r²SCAN gives a Mg dopant on a Si site (site 7 of 10) in C1 Ge1 Si10 (space group P1) (1 in every 30 substituted) a lattice parameter a of 3.755 Å, a b lattice parameter of 7.616 Å, a c-axis length of 8.347 Å, an average nearest-neighbor distance at the 4-coordinate dopant site of 2.568 Å and a change in cell volume per atom of 1.110 %.